Simulation summary

W2Mo7Pt3 in #6, Hf_Mo defect (site 3 of 4), 1 in 14 by r²SCAN -> density of states within about 0.4 eV of the Fermi level 0.811 states/eV per atom
hexagonal lanthanum tribromide (0001) in #176, 11.1 Å film by GGA-PBEsol -> ionization potential 6.43 eV
Ta2NbVN4 (11-20) in #187, 7.2 Å film by GGA-PBEsol -> work function 4.25 eV
Mo3RuIrPt in #38, Mo_Ir^{0} defect (site 1 of 2), 36-atom cell, from the pure elements by N12 (remark: doubtful: it includes the strain energy of another functional's geometry) -> formation energy 0.67 eV
Sb5Se8 (001) in #216, 5.8 Å film by r²SCAN -> surface energy 0.10 J/m²
Co3PdNi in #63 by LDA (remark: doubtful: it includes the strain energy of another functional's geometry) -> formation energy 0.09 eV per atom
Au5Ag6Sn in #71, Au_Ag^{0} defect (next to 4 Ag, 6 Au and 2 Sn), 36-atom cell by LDA -> density of states within about 0.4 eV of the Fermi level 0.286 states/eV per atom
PtAuAg2 in #25, V_Ag^{0} defect (next to 6 Ag, 4 Au and 2 Pt), 32-atom cell, from the pure elements by HSE06 (remark: doubtful: it includes the strain energy of another functional's geometry) -> formation energy 0.97 eV
ordered Cs0.5Rb0.5NaS in #99, Li_Na defect, 1 in 8 by mBEEF (remark: doubtful: it includes the strain energy of another functional's geometry) -> substitution energy -0.12 eV
FeNi6 (100) in #139, 6.1 Å film by r²SCAN -> density of states within about 0.2 eV of the Fermi level 0.872 states/eV per atom, spin polarisation near the Fermi level -65.16 %, largest spin moment on one atom 3.191 μB
RbAuSeS2 in #15 by r²SCAN -> mean electron effective mass 0.61 electron masses
La3Sc3As2S in #8 by BEEF-vdW -> volume 25.9 Å³ per atom